1. orthorhombic calcium thiocyanate (Ca(SCN)$_{2}$) (space group Immm): DFT (r2SCAN) net magnetic moment 0.00 μB per atom
2. Nb3SnH2 (space group P42/mmc): DFT (r2SCAN) net magnetic moment 0.00 μB per atom
3. MgIn2Se4 (space group I-4): DFT (r2SCAN) net magnetic moment 0.00 μB per atom
4. trigonal As$_{2}$SrZn$_{2}$ (space group P-3m1): r2SCAN+rVV10 net magnetic moment 0.00 μB per atom
5. tetragonal Cu$_{2}$NaS$_{4}$Ta (space group P-42m): r2SCAN+rVV10 net magnetic moment 0.00 μB per atom
6. cubic neodymium nitride (NdN) (space group Fm-3m): r2SCAN+rVV10 (remark: 4f moments left out) net magnetic moment 0.00 μB per atom [experiment: saturation moment per atom = 1.55 μB (NaCl type, 0 K)]
7. monoclinic IPS (space group P2$_{1}$/c): HSE06+D3 net magnetic moment 0.00 μB per atom
8. tetragonal sodium tetrachloroiodate (NaICl$_{4}$) (space group I4/mcm): r2SCAN+rVV10 net magnetic moment 0.00 μB per atom
9. TaO2(ClO2) (space group P2): r2SCAN+rVV10 net magnetic moment 0.00 μB per atom
10. trigonal Cl$_{6}$CrLi$_{2}$ (space group P312): r2SCAN+rVV10 net magnetic moment 0.22 μB per atom
11. orthorhombic CaGe$_{2}$Rh (space group Cmcm): DFT (r2SCAN) net magnetic moment 0.00 μB per atom
12. orthorhombic NdO$_{6}$TaTi (space group Pmc2$_{1}$): DFT (r2SCAN) (remark: 4f moments left out) net magnetic moment 0.00 μB per atom
13. tetragonal MgNa$_{2}$S$_{4}$Sn (space group I-4): DFT (r2SCAN) net magnetic moment 0.00 μB per atom
14. monoclinic F$_{7}$HK$_{3}$NbO (space group C2/c): DFT (r2SCAN) net magnetic moment 0.00 μB per atom
15. 2H-silver nickelate (space group P6$_{3}$/mmc): DFT (r2SCAN) net magnetic moment 0.25 μB per atom
16. orthorhombic Bi$_{2}$InNaS$_{4}$ (space group Imma): r2SCAN+rVV10 net magnetic moment 0.00 μB per atom